## the gas-phase abstraction ZnCl2 + SiCl3 → ZnCl + SiCl4
CCSD(T)//ωB97X-D3(BJ) results
reaction enthalpy at 298 K: -18.3 kJ/mol